Task: estimate the r2SCAN result for N on O's site next to a vacancy of O in θ-Al2O3 [C2/m] (in its lowest form at each charge) (remark: its two charges lie on unlike sites or axes; not checked against measurements).
Answer: transition level above valence band (+1/-1) 3.11 eV, pressure coefficient of the transition level's height above the valence band (+1/-1) -5 meV/GPa and pressure coefficient of the transition level's depth below the conduction band (+1/-1) 50 meV/GPa

Q: What does DD-RSH-CAM give for a Cr substitutional on Zr (Cr_Zr) in monoclinic zirconium oxide [P21/c, #14] (remark: less sure for a partly filled d or f shell; this method missed its lab check)?
A: The transition level above valence band (-1/-2) is 4.87 eV and the transition level below conduction band (-1/-2) is 1.42 eV.

Task: estimate the r²SCAN+rVV10 result for Os on Pt's site in free-standing monolayer 1T-PtSe2 (remark: such values missed their lab check).
Answer: transition level above valence band (-1/-2) 2.11 eV, transition level below conduction band (-1/-2) -0.53 eV and transition level relative to the vacuum level (-1/-2) -3.84 eV

Task: estimate the HSE06 result for substitutional Ta–Se vacancy complex, with Ta at the W site, in freestanding monolayer 2H-WSe2 (remark: such values missed their lab check).
Answer: transition level above valence band (0/-1) 0.55 eV, transition level below conduction band (0/-1) 1.52 eV and transition level relative to the vacuum level (0/-1) -4.92 eV

Task: estimate the r²SCAN with HSE06 band edges result for a Pb substitutional on Si (Pb_Si) in quartz (silicon dioxide) [P3221, #154] (remark: spin-orbit coupling matters here, and is left out; the host's gap may be too narrow).
Answer: transition level above valence band (0/-1) 4.64 eV, transition level below conduction band (0/-1) 3.16 eV, transition level above valence band (-1/-2) 4.92 eV and transition level below conduction band (-1/-2) 2.87 eV

Q: What does r²SCAN with HSE06 band edges give for an Ag substitutional on Si (Ag_Si) in zinc blende carborundum (remark: a lower state may be missing; less sure for a partly filled d or f shell)?
A: The transition level above valence band (+1/0) is 0.39 eV and the transition level below conduction band (+1/0) is 1.84 eV.

Q: What does DD-RSH-CAM give for As in an interstitial position (As_i) in ordered Sc0.125Al0.875N [Cm, #8] (atomically ordered alloy) (remark: a lower state may be missing; an unsure finite-size correction; this method missed its lab check)?
A: The transition level above valence band (+5/+3) is 1.98 eV and the transition level below conduction band (+5/+3) is 4.04 eV.

Task: estimate the r²SCAN+rVV10+SOC result for Mo_ad on free-standing ML 2H-MoS2 (remark: the same atoms are lower as another defect; such values missed their lab check).
Answer: transition level above valence band (+1/0) 1.08 eV, transition level below conduction band (+1/0) 0.65 eV, transition level relative to the vacuum level (+1/0) -5.04 eV, transition level above valence band (0/-1) 1.86 eV, transition level below conduction band (0/-1) -0.13 eV and transition level relative to the vacuum level (0/-1) -4.26 eV

Task: estimate the r²SCAN with HSE06 band edges result for a Mg substitutional on Ge (Mg_Ge) in ordered Ge0.25Si0.75 [P-4m2, #115] (atomically ordered alloy) (remark: this method missed its lab check).
Answer: transition level above valence band (0/-1) 0.25 eV and transition level below conduction band (0/-1) 0.68 eV

Q: What does dielectric-dependent range-separated hybrid r²SCAN give for Sc on Mo's site in free-standing monolayer 2H-MoSe2 (remark: such values missed their lab check)?
A: The transition level above valence band (+1/0) is 0.16 eV, the transition level below conduction band (+1/0) is 2.27 eV, the transition level relative to the vacuum level (+1/0) is -5.82 eV, the transition level above valence band (0/-1) is 1.18 eV, the transition level below conduction band (0/-1) is 1.25 eV and the transition level relative to the vacuum level (0/-1) is -4.80 eV.

Task: estimate the HSE06 result for a B substitutional on O (B_O) in HfO2 (hafnium dioxide) [Pca21, #29] (at the 4a Wyckoff position with 3 Hf + 1 O neighbours, average distance 2.21 Å) (remark: a charge may not be stable; the host's gap may be too narrow).
Answer: transition level above valence band (0/-1) 4.21 eV and transition level below conduction band (0/-1) 1.86 eV

Task: estimate the HISS result for Se on Si's site next to interstitial O in diamond cubic Si [Fd-3m] (net spin 0 μB at charge +2 and 1 μB at charge +1) (remark: this method missed its lab check).
Answer: transition level above valence band (+2/+1) 0.82 eV and transition level below conduction band (+2/+1) 0.60 eV

Task: estimate the PBEsol on r²SCAN geometries result for ruthenium interstitial in amorphous HfSiO4 (average of the lowest-energy sites of the cells) (remark: not checked against measurements; a learned potential made the glass; this method may prefer other sites).
Answer: transition level above valence band (+3/+2) 1.45 eV, transition level above valence band (+2/+1) 2.01 eV and transition level above valence band (+1/0) 2.33 eV

Q: What does r²SCAN with HSE06 band edges give for a P substitutional on Cu (P_Cu) in cuprite (dicopper oxide) (remark: spin-orbit coupling matters here, and is left out)?
A: The transition level above valence band (+2/+1) is 0.36 eV and the transition level below conduction band (+2/+1) is 1.67 eV.

Q: What does dielectric-dependent range-separated hybrid r²SCAN give for free-standing hexagonal BN monolayer with one N atom replaced by OH (remark: one charge is never the lowest in HSE06 (negative U); such values missed their lab check)?
A: The transition level above valence band (+2/+1) is 1.25 eV, the transition level relative to the vacuum level (+2/+1) is -6.60 eV, the transition level above valence band (+1/0) is 0.87 eV and the transition level relative to the vacuum level (+1/0) is -6.97 eV.

Task: estimate the r²SCAN+rVV10+SOC result for substitutional Ti on the W site with an adjacent H adatom in freestanding single-layer 2H-WS2 (remark: the same atoms are lower as another defect; such values missed their lab check).
Answer: transition level above valence band (0/-1) 0.55 eV, transition level below conduction band (0/-1) 1.16 eV and transition level relative to the vacuum level (0/-1) -5.17 eV